{"compound": "clean W(110)", "system": "reaction HfCp2Cl2 → Hf(C5H5)2Cl* + Cl* (HfCp2Cl2 = dichlorobis(cyclopentadienyl)hafnium) at a full inhibitor layer of acetylacetone (enol) (bound by Hacac → C5H7O2* + ½ H2; 2.7 per nm²), simulation cell cross-section 1.48 nm²", "method": "r2SCAN+rVV10", "remark": "other bonds change too; the inhibitors move aside, over an unknown barrier", "Bader atomic charge of the W atom taking part in the reaction, at the transition state [e]": 0.33, "Bader atomic charge of the Hf atom taking part in the reaction, at the transition state [e]": 1.97, "Bader atomic charge of the Cl atom taking part in the reaction, at the transition state [e]": -0.69}